HSE06 + spin-orbit coupling gives electrons in AgTi2(PO4)3 (R-3c) (remark: The electrons are so heavy that they may hop rather than move in bands, which the calculation assumes) a thermoelectric power at 900 K and a carrier density of 1e+18 cm⁻³ of -871 μV/K, a thermoelectric power at 900 K and a carrier density of 1e+19 cm⁻³ of -672 μV/K, a thermoelectric power at 900 K and a carrier density of 1e+20 cm⁻³ of -474 μV/K and a thermoelectric power at 900 K and a carrier density of 1e+21 cm⁻³ of -279 μV/K.

r2SCAN + spin-orbit coupling gives electrons in Li2CeP2 (P-3m1) (remark: The undoped crystal's own electrons and holes change the coefficient by 10 μV/K or more up to 10¹⁹ per cm³ at 600 K and up to 10²¹ at 900 K, and the second set's often at heavier doping and lower temperature too. Those values, of which some even have their sign reversed, hang on the gap, and on giving electrons and holes the same relaxation time. r2SCAN usually makes a gap too narrow. HSE06 gives these bands a gap of 1.36 eV; The electrons are so heavy that they may hop rather than move in bands, which the calculation assumes) a thermoelectric power at 900 K and a carrier density of 1e+18 cm⁻³ of 562 μV/K, a thermoelectric power at 900 K and a carrier density of 1e+19 cm⁻³ of 562 μV/K, a thermoelectric power at 900 K and a carrier density of 1e+20 cm⁻³ of 259 μV/K and a thermoelectric power at 900 K and a carrier density of 1e+21 cm⁻³ of -386 μV/K.

r2SCAN + spin-orbit coupling gives free holes in hafnium disulphide (#11) a thermoelectric power at 900 K and a carrier density of 1e+18 cm⁻³ of 732 μV/K, a thermoelectric power at 900 K and a carrier density of 1e+19 cm⁻³ of 535 μV/K, a thermoelectric power at 900 K and a carrier density of 1e+20 cm⁻³ of 341 μV/K and a thermoelectric power at 900 K and a carrier density of 1e+21 cm⁻³ of 170 μV/K.

r2SCAN + spin-orbit coupling gives holes in BaCa2(CO3)2F2 (Cmcm) a thermoelectric power at 900 K and a carrier density of 1e+18 cm⁻³ of 819 μV/K, a thermoelectric power at 900 K and a carrier density of 1e+19 cm⁻³ of 620 μV/K, a thermoelectric power at 900 K and a carrier density of 1e+20 cm⁻³ of 422 μV/K and a thermoelectric power at 900 K and a carrier density of 1e+21 cm⁻³ of 223 μV/K.

HSE06 + spin-orbit coupling predicts that conduction-band electrons in CaGa2As2 (#194) has a thermoelectric power at 900 K and a carrier density of 1e+18 cm⁻³ of -104 μV/K, a thermoelectric power at 900 K and a carrier density of 1e+19 cm⁻³ of -382 μV/K, a thermoelectric power at 900 K and a carrier density of 1e+20 cm⁻³ of -243 μV/K and a thermoelectric power at 900 K and a carrier density of 1e+21 cm⁻³ of -119 μV/K.

r2SCAN + spin-orbit coupling gives electrons in SbTeSe (C2/m) (remark: The undoped crystal's own electrons and holes change the coefficient by 10 μV/K or more up to 10¹⁹ per cm³ at 300 K, up to 10²⁰ at 600 K and up to 10²⁰ at 900 K, and the second set's often at heavier doping and lower temperature too. Those values, of which some even have their sign reversed, hang on the overlap, and on giving electrons and holes the same relaxation time. r2SCAN can close a real gap. HSE06 gives these bands a gap of 0.21 eV) a thermoelectric power at 900 K and a carrier density of 1e+18 cm⁻³ of -23 μV/K, a thermoelectric power at 900 K and a carrier density of 1e+19 cm⁻³ of -32 μV/K, a thermoelectric power at 900 K and a carrier density of 1e+20 cm⁻³ of -103 μV/K and a thermoelectric power at 900 K and a carrier density of 1e+21 cm⁻³ of -91 μV/K.

r2SCAN + spin-orbit coupling gives free holes in ordered In0.5Al0.5N (#33) a thermoelectric power at 900 K and a carrier density of 1e+18 cm⁻³ of 826 μV/K, a thermoelectric power at 900 K and a carrier density of 1e+19 cm⁻³ of 628 μV/K, a thermoelectric power at 900 K and a carrier density of 1e+20 cm⁻³ of 430 μV/K and a thermoelectric power at 900 K and a carrier density of 1e+21 cm⁻³ of 238 μV/K.

HSE06 + spin-orbit coupling predicts that free holes in CaVSbO6 (#163) has a thermoelectric power at 900 K and a carrier density of 1e+18 cm⁻³ of 880 μV/K, a thermoelectric power at 900 K and a carrier density of 1e+19 cm⁻³ of 681 μV/K, a thermoelectric power at 900 K and a carrier density of 1e+20 cm⁻³ of 483 μV/K and a thermoelectric power at 900 K and a carrier density of 1e+21 cm⁻³ of 285 μV/K.

r2SCAN + spin-orbit coupling gives holes in SrBiCuSe3 (P21/m) (remark: The undoped crystal's own electrons and holes change the coefficient by 10 μV/K or more up to 10¹⁸ per cm³ at 300 K, up to 10¹⁹ at 600 K and up to 10²⁰ at 900 K, and the second set's often at heavier doping and lower temperature too. Those values, of which some even have their sign reversed, hang on the gap, and on giving electrons and holes the same relaxation time. r2SCAN usually makes a gap too narrow. HSE06 gives these bands a gap of 0.93 eV) a thermoelectric power at 900 K and a carrier density of 1e+18 cm⁻³ of -94 μV/K, a thermoelectric power at 900 K and a carrier density of 1e+19 cm⁻³ of -60 μV/K, a thermoelectric power at 900 K and a carrier density of 1e+20 cm⁻³ of 177 μV/K and a thermoelectric power at 900 K and a carrier density of 1e+21 cm⁻³ of 76 μV/K.

r2SCAN + spin-orbit coupling predicts that holes in K2SnCl6 (P21/c) has a thermoelectric power at 900 K and a carrier density of 1e+18 cm⁻³ of 839 μV/K, a thermoelectric power at 900 K and a carrier density of 1e+19 cm⁻³ of 641 μV/K, a thermoelectric power at 900 K and a carrier density of 1e+20 cm⁻³ of 443 μV/K and a thermoelectric power at 900 K and a carrier density of 1e+21 cm⁻³ of 246 μV/K.

HSE06 + spin-orbit coupling gives conduction-band electrons in ordered CuAlTe1.5S0.5 (#5) a thermoelectric power at 900 K and a carrier density of 1e+18 cm⁻³ of -518 μV/K, a thermoelectric power at 900 K and a carrier density of 1e+19 cm⁻³ of -328 μV/K, a thermoelectric power at 900 K and a carrier density of 1e+20 cm⁻³ of -190 μV/K and a thermoelectric power at 900 K and a carrier density of 1e+21 cm⁻³ of -103 μV/K.

HSE06 + spin-orbit coupling predicts that free holes in Y2Zr8O19 (#115) (remark: The holes are so heavy that they may hop rather than move in bands, which the calculation assumes) has a thermoelectric power at 900 K and a carrier density of 1e+18 cm⁻³ of 789 μV/K, a thermoelectric power at 900 K and a carrier density of 1e+19 cm⁻³ of 591 μV/K, a thermoelectric power at 900 K and a carrier density of 1e+20 cm⁻³ of 393 μV/K and a thermoelectric power at 900 K and a carrier density of 1e+21 cm⁻³ of 193 μV/K.